Simulation summary

crystal	space group	theory	reciprocal of the direction-averaged inverse hole effective mass [m_e]
GaAlN2	P3m1	DFT (PBE)	0.681
Ga2AlN3	Imm2, #44	RPBE+D3	0.475